NbO₄Zr (I4₁md), (110) facet, 9.6 Å film | DFT-HSE06 | calculated lowest direct bandgap 0.715 eV
CaPtPdAl2 (P4/nmm), neutral Al vacancy (5-fold site), 30-atom cell | DFT-r2SCAN | average nearest-neighbor outward relaxation at the defect site -0.143 Å | maximum displacement of a host atom from its unrelaxed position 0.178 Å
As₂CsRh₂ (I4/mmm), (101) facet, 7.7 Å film | vdW-DF | E_vac − E_F 3.60 eV
SrSnO3 (Imma), K substituting for Sr, 1 in 6 | DFT-r2SCAN | unit-cell edge length a 5.733 Å | b-axis length 8.090 Å | lattice parameter c 5.778 Å | doped-site bond distance d_avg, averaged over the 5 nearest neighbours 2.785 Å | change in average atomic volume 0.496 %